| Compound | Symmetry | System | Theory | Remark | DOS near EF (about ±0.2 eV) [states/eV per atom] |
|---|---|---|---|---|---|
| nickel hydride (NiH) | Fm-3m, cubic | (1 1 0) surface plane, 10.5 Å thick | DFT-PBE | doubtful | 0.553 |